First-principles data

Calculations on the orthorhombic W2Re(001) surface (space group Fmmm, no. 69) (t_film = 6.6 Å) with GGA-PBEsol yield a DOS at the Fermi level of 0.998 states/eV per atom.
With GGA-PBE, we obtain for a (010)-oriented slab of PtNiGeSi (≈12-Å-thick layer) a DOS at the Fermi level of 0.529 states/eV per atom.